Computed values

B2 TiZn (space group Pm-3m)
functional: DFT-PBE
ΔHf: -0.19 eV/atom